First-principles data

rev-vdW-DF2 predicts that SiCl2I on Si-terminated RhSi(011) in the MnP structure, indexed with b < a < c has an adsorbate net charge from Bader charge analysis of -0.05 e, a ΔWF on adsorption, 1.58 nm² per adsorbate of 0.10 eV and a highest harmonic vibrational frequency of the adsorbate of 478 cm-1. r2SCAN+rVV10 gives hexafluoroacetylacetone (enol) adsorbed on hydroxylated wurtzite ZnO(10-10), with 3.0 terminal OH, 3.0 bridging OH and 3.0 H2O per nm² (coverage 0.75 per nm², intact) (remark: at best metastable, as a reacted form is lower in r2SCAN+rVV10) a Q_Bader(adsorbate), net of -0.04 e and a vacuum-level change caused by the adsorbate of -0.11 eV. rev-vdW-DF2 predicts that Si2H6 on O-precovered Mo(110) (8.0 O/nm²) (simulation cell of 1.12 nm² in the surface plane) (remark: the layer rearranges into a higher form than its reference, and a lower one may exist; an adsorbate has partly split; an adsorbed state may be short-lived; it may split as it lands) has an adsorbate net charge from Bader charge analysis of -0.66 e, a work function change upon adsorption, ΔΦ of -0.08 eV and a highest harmonic vibrational frequency of the adsorbate of 2144 cm-1. r2SCAN+rVV10 gives CoCp(CO)2 adsorbed on a free sheet of graphene (undissociated, 0.77 molecules/nm²) a Q_Bader(adsorbate), net of -0.01 e and an adsorption-induced work function change of -0.27 eV. r2SCAN+rVV10 predicts that HCHO adsorbed on Si0.5Ge0.5(100)-(2×1), with one H on each dimer atom (coverage 0.82 per nm², intact) (remark: one random arrangement of the alloy; at best metastable, as a reacted form is lower in r2SCAN+rVV10) has a Q_Bader(adsorbate), net of -0.04 e and a vacuum-level change caused by the adsorbate of -0.41 eV. r2SCAN+rVV10 gives VCl4 on the bare copper (111) surface (undissociated, 1.14 molecules/nm²) a Q_Bader(adsorbate), net of -1.14 e, an adsorption-induced work function change of 0.03 eV and an absolute value of the Hirshfeld magnetic moment on the adsorbate of 2.78 μ_B. r2SCAN+rVV10 gives (2,4-dimethylpentadienyl)(ethylcyclopentadienyl)ruthenium adsorbed on hydroxylated α-Al2O3(0001), with 15.3 bridging OH per nm² (coverage 0.73 per nm², intact) a Q_Bader(adsorbate), net of 0.02 e and a vacuum-level change caused by the adsorbate of -0.02 eV. r2SCAN+rVV10 gives CH2 on Si(100)-(2×1) with each dimer atom capped by a single H (undissociated, 0.85 molecules/nm²) (remark: at best metastable, as a reacted form is lower in r2SCAN+rVV10; a bond of the surface opens) a Q_Bader(adsorbate), net of -1.28 e, a vacuum-level change caused by the adsorbate of 0.09 eV and an absolute value of the Hirshfeld magnetic moment on the adsorbate of 0.00 μ_B. r2SCAN+rVV10 predicts that SiHCl3 adsorbate on a clean TiSi2(001) substrate (C54 phase) (undissociated, 0.64 molecules/nm²) (remark: the thin slab distorts; the surface is metastable, as it has a lower form; at best metastable, as a reacted form is lower in r2SCAN+rVV10) has a Q_Bader(adsorbate), net of -0.11 e and an adsorption-induced work function change of -0.26 eV. rev-vdW-DF2 predicts that CH3CNCH3 adsorbed on Al/Ni-terminated NiAl(110) has an adsorbate net charge from Bader charge analysis of -0.89 e, a ΔWF on adsorption, 0.94 nm² per adsorbate of -0.91 eV and a highest harmonic vibrational frequency of the adsorbate of 3008 cm-1. r2SCAN+rVV10 gives SiH3(NMe2) adsorbed on bare MgO(100) (undissociated, 0.71 molecules/nm²) a Q_Bader(adsorbate), net of -0.07 e and a vacuum-level change caused by the adsorbate of 0.23 eV. r2SCAN+rVV10 predicts that atomic Br adsorbed on bare anatase TiO2(101) (0.86/nm² coverage) has a Q_Bader(adsorbate), net of -0.09 e, a vacuum-level change caused by the adsorbate of 0.05 eV and an absolute value of the Hirshfeld magnetic moment on the adsorbate of 0.74 μ_B.